Simulation summary

F-43m GaP(110) on Fd-3m Si(110) by r²SCAN+rVV10 with HSE06 band edges (remark: this method missed its lab check) -> conduction band discontinuity ΔE_c (positive if higher in the film) 0.71 eV [lab value: the interface of Si with GaP: conduction band offset 0.33 eV (in size, (110) face, amorphous or crystalline Si on GaP(110), photoemission)]
tetragonal SnO(001) on orthorhombic GeSe(001) by r²SCAN+rVV10 -> separation work 0.36 J m-2, shortest nearest-neighbor distance across the interface 3.16 angstrom, interface dipole potential step ΔV -0.19 eV